crystal & space group & experiment & functional & formation energy [eV atom⁻¹] \\
\hline
H$_3$F$_6$N & P1, #1 & - & r2SCAN+rVV10 & -1.2 \\
monoclinic AgSCN & - & formation enthalpy 21 kcal/mol & DFT (r2SCAN) & 0.2 \\
Pt$_{10}$Sr$_2$H & Cmmm, #65 & - & r2SCAN+rVV10 & -0.5 \\
SnRh$_2$Ni$_2$La & Cmmm, #65 & - & DFT (r2SCAN) & -0.5 \\
Be2VO3F3 & I212121 & - & DFT (r2SCAN) & -3.0 \\
AlNaP$_2$S$_6$ & Fdd2, #43 & - & DFT (r2SCAN) & -0.8 \\
Sr$_6$O$_3$N$_2$ & C2/m, #12 & - & DFT-PBE & -1.7 \\
KCl$_3$ & Pnnm, #58 & - & DFT (r2SCAN) & -1.2 \\
SnKRbO$_2$ & P2$_1$/m, #11 & - & DFT (r2SCAN) & -1.5 \\
ordered Cd$_{0.5}$Zn$_{0.5}$Te & R3m, #160 & - & r2SCAN+rVV10 & -0.5 \\
Ag$_3$KO$_2$ & Ibam, #72 & - & DFT (r2SCAN) & -0.5 \\
Hg$_2$GeSe$_4$ & Pc, #7 & - & r2SCAN+rVV10 & -0.3 \\